DFT results

[r2SCAN] Yb-Mg-Tl compound YbMgTl₂ in Fm3̄m: average Bader volume of Yb = 18.0 Å3, average Bader volume of Mg = 8.7 Å3, average Bader volume of Tl = 37.0 Å3
[HSE06] EuNp(PO₄)₂ in P1̄: computed energy gap = 0.15 eV
[r2SCAN] Ca-La-Ru compound Ca₃La₂Ru₂ in C2/m: E_form = -0.12 eV per atom
[r2SCAN+rVV10] C7H12Cl6N6O6 in C2: average Bader volume of C = 5.0 Å3, average Bader volume of H = 2.2 Å3, average Bader volume of O = 17.0 Å3, average Bader volume of N = 15.1 Å3, average Bader volume of Cl = 28.5 Å3
[r2SCAN] Y-Mg-Rh compound Y₄Mg₃Rh₂ in P2/m: energy width ΔE of the hyperbolic window = 0.00 eV, mean imaginary dielectric constant ε₂ due to interband transitions at wavelengths of 800 to 2500 nm = 37
[r2SCAN] AgBi₂TaO₆ (silver bismuth tantalum oxide) in P2₁/c: me* (DOS) = 0.49 m0, conduction-band effective DOS at 300 K = 8.5e+18 cm^-3, splitting between the lowest and second-lowest conduction bands = 0.90 eV, mh = 1.2 m0, effective hole mass for density of states calculations = 2.0 m0, Nv at 300 K = 7.3e+19 cm^-3
[r2SCAN] Ti-Ni-Cu compound Ti₈NiCu₃ in P4/mmm: (ρλ)_max (worst transport axis) = 34.2 ×10⁻¹⁶ Ω m²
[r2SCAN] Mg-Ag-Al compound MgAgAl in Pnma: partial DOS of Ag 4d states at EF per eV and Ag atom = 0.050, partial DOS of Al 3p states at EF per eV and Al atom = 0.47
[r2SCAN] LaPd4As2 in P42/mnm: electric field gradient Vzz at La = -5.06 ×10²¹ V/m², lanthanum electric field gradient (EFG) asymmetry parameter = 0.60, absolute value of eQV_zz/h at the lanthanum nucleus = 25.2 MHz, highest La NQR frequency = 5.20 MHz, electric field gradient Vzz at As = -14.4 ×10²¹ V/m², arsenic electric field gradient (EFG) asymmetry parameter = 0.66
[r2SCAN + SOC] SrAg₂Te₂ (strontium silver telluride) in Pnma: energy separation of the spin-split valence bands = 0.00 meV, linear-in-k valence-band spin-splitting parameter = 0.00 eV Å, energy separation of the spin-split conduction bands = 0.00 meV, coefficient α of the linear-in-k spin splitting in the conduction band = 0.00 eV Å
[r2SCAN+U] Sr4Y2Cu4Fe2O15 in Fmmm: Bader partial charge averaged over Sr sites = 1.63 e, Bader partial charge averaged over Y sites = 2.24 e, Bader partial charge averaged over Cu sites = 1.13 e, Bader partial charge averaged over Fe sites = 1.84 e, Bader partial charge averaged over O sites = -1.28 e
[r2SCAN + SOC] RbNa₃Au₂Sb₂ (rubidium sodium gold antimonide) in Pm: electronic band gap at the r2SCAN+SOC level = 0.50 eV
[r2SCAN] Ba₂Cu₄BiSb₃ (barium copper bismuth antimonide) in P4̄m2: E_form = -0.52 eV per atom
[r2SCAN+rVV10] Fr₂Ag₂ZrSe₄ (francium silver zirconium selenide) in C222: electron effective mass m* = 0.35 m0
[HSE06] CaAgScSe₃ (calcium silver scandium selenide) in Cmcm: computed Eg^dir = 1.92 eV, computed energy gap including spin-orbit interaction = 1.67 eV
[r2SCAN+rVV10] (NH4)(N3O4) in P21/c: conduction-band effective mass along b = 4.4 m0, electron effective mass at 14° from the normal to the ab plane = 5.7 m0, electron m* at 14° relative to the a axis = 6.7 m0